Formula	Symmetry	Case	Method	Energy to give off solid BaO [eV per formula unit of BaO]	Mass that the first step gives off as BaO [%]
Ba2HfZrO6	Fm-3m, No. 225	species: BaO	DFT-r2SCAN	1.24	23.9